Calculated properties

tetragonal CrCu2ZnN (space group P4/mmm, #123), -3% biaxial strain in the (001) plane; DFT-LDA; magnetization M: 0.19 μB/atom